formula  case  functional  remark  Ga-F distance at the transition state (a bond that the reaction forms) [Å]  fluorine–hydrogen separation in the transition state for the bond that breaks [Å]  lower bound for the imaginary wavenumber at the transition state [cm^-1]
(10-10) face of GaN with one F adsorbed on each topmost Ga site and one H on each topmost N site  etch step *GaF + HF(g) → *GaF-F + H (on 1 N) (HF splitting its H-F bond), lateral cell size: 0.99 nm²  r²SCAN+rVV10  the saddle covers only a later part of the step  1.96  1.11  661